Computed values

An O atom (bonded to C and As; one of 3 alike) of gaseous triethoxyarsine (As(OEt)3) (isolated molecule) was studied in r2SCAN on r2SCAN+rVV10 geometries, where its Bader charge on O in the ground state equals -1.14 e, its O Bader charge (core-hole state, incl. hole charge) equals -0.67 e and its range of initial-state O 1s core-level shifts among like atoms (max − min) equals 0.06 eV.
Te on O's site in bixbyite In2O3 in Ia-3 (charge +2, atom: O with 1 Te at 1.97 Å and 3 In at 2.24 to 2.40 Å, 2.0 Å from the defect) was studied in r2SCAN, where its ground-state Bader charge of O equals -1.19 e and its Δq_Bader(O) relative to the pristine bulk equals 0.10 e.
A carbon–vacancy defect pair (C_O–v_O) in m-HfO2 (charge 0, on the O site with 3 Hf at 2.04 to 2.14 Å and the O site with 4 Hf at 2.14 to 2.25 Å, atom: O with 4 Hf at 2.03 to 2.28 Å, 4.1 Å from the defect) was studied in r2SCAN, where its ground-state Bader charge of O equals -1.32 e and its Δq_Bader(O) relative to the pristine bulk equals 0.03 e.
An O atom (in CH3O3S; bonded to S) of the adsorbed product of the step OH* + MeSO3H → O3SMe* + H2O on α-cristobalite SiO2(101) with 4.9 single silanols per nm² (coverage 0.61 per nm²) was studied in r2SCAN on r2SCAN+rVV10 geometries (remark: the product may have lower forms), where its Bader charge on O in the ground state equals -1.30 e, its O Bader charge (core-hole state, incl. hole charge) equals -0.71 e and its adsorbate Bader electron gain in the core-hole state (overstates charge transfer) equals 0.09.
A surface O atom (bonded to 3 Zn, and to Al of the adsorbate; 1.6 Å below the adsorbate-free surface's top heavy atom) beside reacted AlEt3 (split into C4H10Al (on O) and C2H5 (on Ga)) on bare amorphous InGaZnO4 (coverage 0.86 per nm²) was studied in r2SCAN on r2SCAN+rVV10 geometries (remark: one small patch, and a learned potential made the glass; other products may be lower), where its Bader charge on O in the ground state equals -1.36 e and its O Bader charge (core-hole state, incl. hole charge) equals -0.85 e.
Within r2SCAN, fluorine incorporated on the oxygen sublattice (F_O) in α-Al2O3 (charge -1) is found to have a mean QTAIM charge q(O) of 3 atoms 2.7 Å from the centre of the defect of -1.69 e, a mean QTAIM charge q(O) of 2 atoms 2.8 Å from the centre of the defect of -1.69 e, a Bader charge of one Al atom 2.9 Å from the defect center of 2.51 e, a Bader charge of one O atom 3.2 Å from the defect center of -1.71 e, a Bader charge of one Al atom 3.6 Å from the defect center of 2.51 e and a Bader charge of one O atom 3.8 Å from the defect center of -1.66 e.
Within r2SCAN, yttrium incorporated on the gallium sublattice (Y_Ga) in monoclinic Ga2O3 (charge 0, on the Ga site with 6 O at 1.94 to 2.07 Å) is found to have a Bader charge of one O atom 2.1 Å from the defect center of -1.34 e, a mean QTAIM charge q(O) of 2 atoms 2.2 Å from the centre of the defect of -1.33 e, a mean QTAIM charge q(O) of 3 atoms 2.3 Å from the centre of the defect of -1.34 e, a mean QTAIM charge q(Ga) of 2 atoms 3.1 Å from the centre of the defect of 2.00 e, a Bader charge of one O atom 3.1 Å from the defect center of -1.31 e and a Ga Bader charge averaged over 2 atoms of the type with the lower signed value among 2 types 3.3 Å from the defect center of 1.90 e.
An O atom (bonded to 3 Hf at 2.05 to 2.25 Å; 2.8 Å from the defect's centre; 4.3 Å into the amorphous HfO2 from the electrode's outer plane) at N on O's site (2.0 Å into the amorphous HfO2 from the electrode's outer plane) in a stack of amorphous HfO2 and amorphous SiO2 between TiN(001) electrodes with 1.7 more O per nm² was studied in r2SCAN (remark: one small model of the interface), where its Bader charge on O in the ground state equals -1.33 e and its electron accumulation on the atom upon its core ionization, counted over bands within approx. 1 eV of the Fermi level equals 0.00.